r²SCAN run on Cu4Zn2Sn2SeS7 (Cm), middle pair (remark: doubtful: the reference from which the result counts may be unsound) finished: pairwise interaction energy ΔE_int (positive = repulsive) = -0.002 eV
AM05 run on GaSn7Si6Ge10 (P1), far pair (remark: doubtful: it includes the strain energy of another functional's geometry) finished: pairwise interaction energy ΔE_int (positive = repulsive) = 0.103 eV
HSE run on As7B2Ga2In4N (Cm), far pair (remark: doubtful: it includes the strain energy of another functional's geometry) finished: pairwise interaction energy ΔE_int (positive = repulsive) = -0.128 eV
r²SCAN+D4 run on AsCd6S2Se5Zn2 (Pm), close pair (remark: doubtful: it includes the strain energy of another functional's geometry) finished: pairwise interaction energy ΔE_int (positive = repulsive) = -0.292 eV
GGA-PBEsol run on MoN16Pt7 (P1), close pair (remark: doubtful) finished: pairwise interaction energy ΔE_int (positive = repulsive) = -1.072 eV
HSE12 run on Nb9Se2Te16 (Cm), middle pair (remark: doubtful: it includes the strain energy of another functional's geometry) finished: pairwise interaction energy ΔE_int (positive = repulsive) = 0.257 eV
LDA run on GaIn6P6Sn (P1), close pair (remark: doubtful: it includes the strain energy of another functional's geometry) finished: pairwise interaction energy ΔE_int (positive = repulsive) = -0.848 eV
r²SCAN run on Al5Ga2GeSb8 (P1), close pair finished: pairwise interaction energy ΔE_int (positive = repulsive) = -0.041 eV